Simulation summary

When TlBiO₃ (space group R3c) is calculated with r2SCANh, the magnetic moment is 0.00 μB per atom.
We ran HSE06 on Ca4Ta2O9 (space group P-3c1) and found that its magnetic moment is 0.00 μB per atom.
When CaBi₂Te₄ (space group R-3m) is calculated with r2SCAN+rVV10, the magnetic moment is 0.00 μB per atom.
When V₃GaC₂ (space group P6₃/mmc) is calculated with r2SCAN, the magnetic moment is 0.00 μB per atom.